ωB97M-V//ωB97X-D3(BJ) predicts that the gas-phase dissociative ionization e⁻ + CoCp(CO)(CNMe) → CoCp(CO) + CNMe⁺ + 2 e⁻ (CNMe: methyl isocyanide) (remark: not checked against measurements; the double hybrid and the other functionals disagree) has a thermodynamic energy threshold E_thr at 0 K of 12.58 eV. PBEsol predicts that the C interstitial at the CoSi₂(111)/3C-SiC(111) coincidence interface with both sides Si-terminated (1.10 nm² of interface per solute atom, surface cell ratio 9:13, relative rotation 13.9°, residual SiC strain 1.5% / 1.5%) (remark: not checked against measurements; an idealized interface, with no sites tried inside the SiC; it's nearly two separate defects in one place) has a segregation energy from its most stable form, which pushes one Co off its site into an interstice, in bulk CoSi2 (negative if bound) (most stable site) of -1.68 eV. r2SCAN predicts that Si• with Ge, O and Si back bonds near the interface of HfO₂/SiO₂ on Si₀.₅Ge₀.₅(001) coherently strained to Si (0.4 Å into the Si0.5Ge0.5 from interface 4, the lower (001) face of Si0.5Ge0.5 against SiO2, total charge -1, reaction: Si-H + H in a bond of the channel → bare Si + H2) (remark: one path at one site in one model; the bonds that change differ from those named; the same calculation in HSE06 missed its lab check) has an energy of the initial state relative to the neutral dangling bond alone, H2 in the gas and an electron at the conduction edge of Si0.5Ge0.5 of -0.92 eV, an energy of the transition state relative to the neutral dangling bond alone, H2 in the gas and an electron at the conduction edge of Si0.5Ge0.5 of 0.48 eV and an energy of the final state relative to the neutral dangling bond alone, H2 in the gas and an electron at the conduction edge of Si0.5Ge0.5 of -0.06 eV. r²SCAN+rVV10 on rescaled r²SCAN geometries gives Cl trapped at a vacancy of P in MoP [P-6m2] (remark: not checked against measurements) a base-10 logarithm of the number of vacancies per host atom needed to bind half of the chlorine atoms at 100 °C of -91.3, a base-10 logarithm of the number of vacancies per host atom needed to bind half of the chlorine atoms at 400 °C of -50.9 and a base-10 logarithm of the number of vacancies per host atom needed to bind half of the chlorine atoms at 800 °C of -32.2. rev-vdW-DF2//r²SCAN+rVV10 predicts that the reaction O-H* + InMe3 → O-InMe2* + CH4 (first ligand exchange) on hydroxylated monoclinic HfO2(-111), with 2.3 terminal OH, 2.3 bridging OH and 2.3 H2O per nm² (1.31 nm² cell) (remark: r2SCAN+rVV10 missed its lab check on barriers; other bonds change too) has an activation energy from the adsorbed state of 0.55 eV and an overall energy barrier including desorption (largest rise from any state to a later one) of 0.55 eV. r²SCAN ΔSCF on r²SCAN+rVV10 geometries gives an S atom (bonded to 2 H, and to Al of the surface; donating 2 H bonds to F) of intact adsorbed H2S on AlN(0001) with 3/4 ML of F (1 ML = one per top-layer Al atom) (θ = 1.00 nm⁻²) (remark: not checked against measurements; the slab has an unscreened polarization field; a bond of the surface opens) an E_B(S 2p3/2) − E_B(S 2p3/2 of S bonded to 2 H in gas-phase H₂S) of -0.05 eV, a S 2p3/2 initial-state shift vs. S bound to 2 H in H₂S(g) of 1.77 eV and a S 2p3/2 BE shift due to final-state effects, referenced to S with 2 bonded H neighbors in H₂S vapor of -1.82 eV. BEEF-vdW on rev-vdW-DF2 geometries gives an ordered monolayer of the thiol C10H5F17S (R-SH → RS* + ½ H2, R = 1H,1H,2H,2H-perfluorodecyl) on bare Nb(110) surface (remark: not checked against measurements; a small difference, which magnifies errors) a grafting energy per additional molecule between grafting densities of 2.61 and 3.26 nm⁻² (negative = favourable) of -3.4 eV and a grafting energy per additional molecule between grafting densities of 3.26 and 3.72 nm⁻² (negative = favourable) of -2.9 eV. PBEsol ΔSCF on r²SCAN+rVV10 geometries predicts that a surface Zr atom (bonded to 6 O, and to N of the adsorbate; 1.1 Å below the adsorbate-free surface's top heavy atom) beside intact adsorbed NH3 on bare (1̄11) surface of monoclinic ZrO₂ (θ = 0.75 nm⁻²) (remark: its lab check passed, but had no case like this; its calibration, in a metal, may not carry over; less sure for a transition metal in a compound) has an E_B(Zr 3d5/2) (adsorbate-free surface E_vac = 0, calibrated to one experimental line) of 186.59 eV. HSE06 on r²SCAN geometries predicts that an O atom (bonded to 1 In and 2 Ga; 3.73 Å from the defect) at an O vacancy holding one H (charge -1; as H on metal; the missing O was bonded to 1 In, 1 Ga and 1 Zn; nearest metals In at 1.9 Å, Ga at 2.0 Å, Zn at 2.4 Å, In at 2.5 Å and Ga at 3.0 Å) in amorphous oxide with a metal composition of In:Ga:Zn = 3:2:1 (remark: such values missed their lab check; a learned potential made the glass; it may ionize in a larger cell; metals trap two of the electrons, and in HSE06 such forms are almost never as stable as charge +1; includes a lasting rearrangement of the glass) has a ¹⁷O QCC (C_Q) of 5.44 MHz. rev-vdW-DF2 predicts that an ordered monolayer of the carboxylic acid C12H25NO2 (R-COOH → RCOO* + H*, R = 11-aminoundecyl, H* on a surface anion) on alpha-phase Al₂O₃ with a clean exposed (0001) plane (coverage 2.56 molecules nm⁻², 1 per surface cell) (remark: this kind of calculation missed its lab check; such changes were mostly too negative) has a change in work function after coating, taken as the vacuum-level step with band bending neglected of -0.88 eV. r2SCAN gives an O atom (bonded to 1 Ga and 2 Zn; 3.44 Å from the defect) at interstitial H (charge -1; as a hydroxyl; nearest metals Zn at 2.4 Å, Ga at 2.4 Å, Zn at 2.5 Å, Zn at 2.7 Å and Zn at 2.7 Å) in Ga-Zn-O in the amorphous phase (Ga:Zn at. ratio 1:5) (remark: such values missed their lab check; a learned potential made the glass; metals trap two of the electrons, and in HSE06 such forms are almost never as stable as charge +1; includes a lasting rearrangement of the glass) a ¹⁷O QCC (C_Q) of 3.69 MHz and an electric field gradient asymmetry parameter of 0.52. LAK on r²SCAN geometries gives the nearest metal to an H on metal at an O vacancy holding one H (charge -1; with two electrons trapped on metals) in amorphous InGaZnO₄ generated with a cooling rate of 3 K/ps (remark: such values missed their lab check, which had only other elements; a learned potential made the glass; some sites may ionize in a larger cell; most sites are probably less stable than at charge +1) an average magnitude of C_Q = e²qQ/h for ¹¹⁵In over 6 sites where the species is In of 280 MHz, a ¹¹⁵In nuclear quadrupole coupling constant C_Q (absolute value, minimum over 6 indium sites) of 169 MHz, a ¹¹⁵In nuclear quadrupole coupling constant C_Q (absolute value, maximum over 6 indium sites) of 353 MHz and a site-to-site variation in the absolute ¹¹⁵In quadrupole coupling constant C_Q (1σ, 6 indium sites) of 67 MHz.